Zn₂SnGeO₆ in No. 146 | SevenNet-0 (machine-learned potential) | lowest optical-branch frequency at the BZ center (negative for an imaginary mode): 99.28 cm⁻¹
YIn₃ in No. 221, lattice fixed to that of YTl₃ | LDA | mean density of states in a window of roughly ±0.2 eV centred on E_F: 0.470 states/eV per atom | isotropic shear modulus μ (Hill approximation): 23.89 GPa | E_Hill: 61.66 GPa | elastic stiffness c11: 80.65 GPa | elastic stiffness c12: 33.15 GPa | elastic stiffness c44: 23.99 GPa
B2 AuCd in Pm-3m, +1% biaxial strain in the (110) plane | r2SCAN | ρ_calc: 13.43 g/cm^3 | average distance from each atom to its closest neighbor: 2.900 Å | minimum first-shell distance around Au: 2.900 Å | maximum distance from Au to its first-shell neighbors: 2.937 Å | ε_⊥ (normal to the (110) plane): -0.910 %; vs experimental value: unstrained AuCd (trigonal, P31m): density = 14.02 g/cm³ (298 K, X-ray density, X-ray diffraction)
Li₅Co₂Mn₅O₁₂ in No. 5 | PBE+U | enthalpy of formation: -1.99 eV per atom
kochkarite (PbBi₄Te₇), under uniaxial strain of +2.4% in the [112̄0] direction | GFN1-xTB (tight binding) | volume: 30.4 Å³ per atom
Sn₃Si₅ in No. 6 | LDA (remark: doubtful: it includes the strain energy of another functional's geometry) | enthalpy of formation: 0.14 eV per atom
ZrO2 in P42/nmc | RPBE (remark: doubtful: it includes the strain energy of another functional's geometry) | enthalpy of formation: -3.20 eV per atom; vs experimental value: ZrO2 (monoclinic, P21/c): formation enthalpy = -1100.6 kJ/mol (298 K)
In₂PAs in No. 115 | PBEsol | isotropic shear modulus μ (Hill approximation): 29.35 GPa | E_Hill: 75.87 GPa | elastic stiffness c11: 106.7 GPa | elastic stiffness c12: 28.51 GPa | elastic stiffness c13: 47.96 GPa | elastic stiffness c33: 86.11 GPa
Pb₂InVO₆ in No. 123 | PET-OMAD-S (machine-learned potential) (remark: without LO-TO splitting) | highest Γ-point phonon frequency: 792 cm⁻¹
TiSnS₄ in No. 82, under uniaxial strain of -1.5% in the [001] direction | GW (G0W0@PBE) | computed minimum direct energy gap: 2.503 eV
CoAu₂AgSn₄ in No. 10 | PBE | enthalpy of formation: -0.09 eV per atom
Al₅P₄As in No. 44 | HSE06@PBE | computed minimum direct energy gap: 2.119 eV
Ga₂NAs in No. 156 | MACE-MPA-0 (machine-learned potential) | volume: 17.3 Å³ per atom
Si₆C₅Ge in No. 156, under an applied pressure of 4.5 GPa | AM05 | mean density of states in a window of roughly ±0.4 eV centred on E_F: 0.152 states/eV per atom
Co in Fm-3m | LDA (VWN) | magnetic moment: 1.55 μ_B/atom; vs experimental value: saturation moment per atom = 1.75 μB (fcc, 0 K)
V₂CO in No. 166, under an applied pressure of 3 GPa | PBE | computed E_gap: 0.00 eV